First-principles data

adsorbed CH₂C(CH₂)NH₂ on Si-terminated NiSi₂(111); RPBE//rev-vdW-DF2 (remark: the same calculation in rev-vdW-DF2 missed its lab check); ΔE_form with CH₄, NH₃ and H₂ gases as the energy reference 3.39 eV
adsorbed AlH(CH₃)₂Cl on Al-terminated Al₃Ta(110); rev-vdW-DF2 (remark: this method missed its lab check); reaction energy to form it from solid aluminum and gaseous CH₄, HCl and H₂ -1.36 eV
interstitial O in amorphous In-Zn oxide (In:Zn = 1:2), at a site where it rests at charge 0 as a peroxide ion, with O bonded to Zn at 1.97 Å, In at 2.09 Å, and O bonded to Zn at 2.06 Å, Zn at 2.12 Å, Zn at 2.18 Å, Fermi level at the conduction band minimum, against ½O2; r2SCAN meta-GGA (remark: a learned potential made the glass; not checked against measurements, and a related check on crystals missed; one site in one model); charged-state formation energy (q = 0) 0.59 eV; charged-state formation energy (q = -2) 0.01 eV
O vacancy binding two H atoms in amorphous In-Ga-Zn-O (In:Ga:Zn = 1:3:6), site average, E_F at the conduction-band edge, referenced to ½O₂ and ½H₂; r2SCAN meta-GGA (remark: a learned potential made the glass; not checked against measurements); charged-state formation energy (q = +2) 2.87 eV; charged-state formation energy (q = 0) 3.81 eV
SiH₂* on the Si-terminated RhSi(011) surface (MnP structure type, axes b < a < c); optB88-vdW//rev-vdW-DF2 (remark: the same calculation in rev-vdW-DF2 missed its lab check); ΔE_form (ref. SiH₄(g) and H₂(g)) -0.86 eV
interstitial hydrogen close to the interface of m-HfO₂(001) with amorphous SiO₂, 4.7 Å into the monoclinic HfO2 from interface 1, bonded to 1 O at charge +1, bonded to 3 Hf at charge -1, Fermi level at the VBM of monoclinic HfO2, against H2 molecules; HISS (remark: one site in one model; the H stays a proton, with its electrons on the stack's own atoms; not checked against measurements); ΔH_f (q = 0) 2.82 eV
oxygen vacancy near the a-Al₂O₃/a-InGa₃Zn₂O₈ interface, 4-coordinated site (all Al) in a-Al₂O₃, 4.2 Å away from interface 1, E_F at the top of the a-InGa₃Zn₂O₈ valence band, μ set by molecular O₂; HSE06 hybrid DFT (remark: one site in one model; not checked against measurements); ΔH_f (q = +1) 3.36 eV; ΔH_f (q = 0) 6.63 eV
interstitial H in amorphous In-Zn oxide (In:Zn = 1:5), mean over sites, Fermi level at the conduction band minimum, against ½H2; HSE06 hybrid DFT (remark: a learned potential made the glass; not checked against measurements; some of its traps are shallow in r2SCAN, and may ionise in a larger cell); charged-state formation energy (q = -1) 0.84 eV
SiCl(CH₃)₂ adsorbed on the Ir(111) surface; r²SCAN+rVV10//rev-vdW-DF2 (remark: the same calculation in rev-vdW-DF2 missed its lab check); formation energy with CH₄(g), SiH₄(g), HCl(g) and H₂(g) as reference species -2.57 eV
CH on Si-terminated tetragonal WSi₂(112); rev-vdW-DF2 (remark: this method missed its lab check; the surface itself rearranges); ΔE_form (ref. CH₄(g) and H₂(g)) 0.76 eV
Al(CH₃) on Al/Sc-terminated Al₃Sc(111); RPBE//rev-vdW-DF2 (remark: the same calculation in rev-vdW-DF2 missed its lab check); formation energy relative to Al(s), CH₄(g) and H₂(g) 0.28 eV
interstitial hydrogen near the Si₄O₅N₂/Si(001) heterointerface, 1.3 Å into the Si from interface 1, bonded to 1 Si at charge +1, bonded to 1 Si at charge -1, Fermi level at the VBM of Si, against H2 molecules; r2SCAN meta-GGA (remark: one site in one model; a lower state of another sort isn't counted; not checked against measurements); ΔH_f (q = 0) 1.06 eV
one added water molecule (whole or as two hydroxyls) in amorphous In-Ga oxide (In:Ga = 2:1), at a site beside a void where it rests at charge 0 as two hydroxyls, with O bonded to In at 2.16 Å, In at 2.20 Å, In at 2.46 Å, and O bonded to Ga at 2.07 Å, Ga at 2.09 Å, In at 2.38 Å, Fermi level at the conduction band minimum, against water vapour; HISS (remark: a learned potential made the glass; not checked against measurements, and a related check on crystals missed; without dispersion; one site in one model); charged-state formation energy (q = 0) -1.51 eV
N dopant at the O site of amorphous In-Zn-O with cation ratio In:Zn = 1:3, O site with nearest neighbors before doping at 2.08, 2.11, 2.35 Å (In) and 2.15 Å (Zn), E_C − E_F = 0, energies referred to ½N₂ and ½O₂; HSE06 hybrid DFT (remark: a learned potential made the glass; not checked against measurements, and a related check on crystals missed; a single hole may be bound too weakly; one site in one model); charged-state formation energy (q = 0) 4.36 eV
surface-bound SiICH₂CHCH₂ on IrSi (011) in the b < a < c axis setting, Si-terminated; r²SCAN+rVV10//rev-vdW-DF2 (remark: the same calculation in rev-vdW-DF2 missed its lab check); formation energy with CH₄(g), SiH₄(g), HI(g) and H₂(g) as reference species -0.51 eV
Rh(CH3C(O)CHC(CH2)O)(acac) adsorbed on Rh(211), acac: acetylacetonate; r²SCAN+rVV10//rev-vdW-DF2 (remark: the same calculation in rev-vdW-DF2 missed its lab check; the slab's lower magnetic state isn't used); reaction energy to form it from solid rhodium and gaseous CH₄, H₂O and H₂ 8.80 eV